Computed values

According to r²SCAN (on a learned potential's structures, which DFT didn't relax again where its forces were small, with any size correction from that potential's own relaxations), KLiPbF6 (P-31c) (ion: Li, by: vacancy, directions: 1) has a migration barrier for Li by vacancies along the easiest path of 0.85 eV.